monoclinic PbSnS₂ (space group P2₁/c) by r2SCAN+rVV10 → shear modulus 20 GPa, Young's modulus 50 GPa
trigonal Mg₃H₄O (space group P3̄m1) by r2SCAN+rVV10 → energy of formation -0.9 eV per atom
PbInSeI (space group R3m), temperature: 300 by Boltzmann equation in PET-MAD, on a structure that the potential relaxed and DFT didn't → mean lattice thermal conductivity at 300 K by the Boltzmann equation in a learned potential 0.71 W/(m K), lattice thermal conductivity in its best direction at 300 K by the Boltzmann equation in a learned potential 0.76 W/(m K), lattice thermal conductivity in its worst direction at 300 K by the Boltzmann equation in a learned potential 0.61 W/(m K), ratio of the best direction's lattice thermal conductivity to the worst's at 300 K by the Boltzmann equation in a learned potential 1.24, mean lattice thermal conductivity with one isotope of each element at 300 K by the Boltzmann equation in a learned potential 0.71 W/(m K), mean width of the phonons, as a share of their frequency, at 300 K by the Boltzmann equation in a learned potential 7.80 %
MgZn3Sb4 (space group P21), temperature: 900, bands: hse06, carriers: holes, doping: 19 by AMSET without the carriers' screening of phonons (r2SCAN's bands fitted to HSE06's, with spin-orbit coupling) → mobility of holes at 900 K by AMSET 91 cm²/(V s), mobility of holes at 900 K by AMSET along the second-best axis 82 cm²/(V s), rate at which polar phonons scatter holes in the pure crystal at 900 K 50.0 per ps, mobility with 10¹⁹ holes per cm³ at 900 K by AMSET 82 cm²/(V s), conductivity with 10¹⁹ holes per cm³ at 900 K by AMSET 133 S/cm, Seebeck coefficient with 10¹⁹ holes per cm³ at 900 K by AMSET 344 μV/K